{"formula": "2H-silicon carbide", "sg": "P63mc", "case": "+0.75% biaxial strain in the (0001) plane", "xc": "Vashishta (force field)", "lowest ω_opt(Γ) (< 0 if imaginary) [cm-1]": 265.4}
{"formula": "Sn2ScIn", "sg": "Fm-3m", "xc": "PET-OMAD-S (machine-learned potential)", "lowest ω_opt(Γ) (< 0 if imaginary) [cm-1]": 64.79}
{"formula": "Al2Cu5Ni", "sg": "R-3m", "xc": "PET-OMat-S (machine-learned potential)", "lowest ω_opt(Γ) (< 0 if imaginary) [cm-1]": 87.47}
{"formula": "Al4P3N", "sg": "P-43m", "xc": "GFN1-xTB (tight binding)", "lowest ω_opt(Γ) (< 0 if imaginary) [cm-1]": 122.1}
{"formula": "GaYN2", "sg": "P-4m2", "xc": "PBEsol", "lowest ω_opt(Γ) (< 0 if imaginary) [cm-1]": 161.3, "mean electronic dielectric constant ε_∞": 7.203, "zero-frequency electronic refractive index (directional average)": 2.684}
{"formula": "Al4InN5", "sg": "R-3m", "xc": "SevenNet-l3i5 (machine-learned potential)", "lowest ω_opt(Γ) (< 0 if imaginary) [cm-1]": 101.3}
{"formula": "B2NP", "sg": "P3m1", "case": "-1% uniaxial strain along [1-100]", "xc": "GFN1-xTB (tight binding)", "lowest ω_opt(Γ) (< 0 if imaginary) [cm-1]": 266.9}
{"formula": "GaInBi2O6", "sg": "P-6m2", "xc": "PBEsol", "lowest ω_opt(Γ) (< 0 if imaginary) [cm-1]": 51.69}
{"formula": "BC2As", "sg": "Pmm2", "case": "+2% biaxial strain in the (100) plane", "xc": "PET-MAD-S 1.6 (machine-learned potential)", "lowest ω_opt(Γ) (< 0 if imaginary) [cm-1]": 355.2}
{"formula": "HfTe", "sg": "P-6m2", "xc": "PBEsol", "lowest ω_opt(Γ) (< 0 if imaginary) [cm-1]": 181.6}
{"formula": "Ti2GeSiO8", "sg": "C2/m", "xc": "SevenNet-0 (machine-learned potential)", "lowest ω_opt(Γ) (< 0 if imaginary) [cm-1]": 88.81}
{"formula": "Pt2CoSi6", "sg": "I4/mmm", "xc": "PBE", "lowest ω_opt(Γ) (< 0 if imaginary) [cm-1]": 80.44}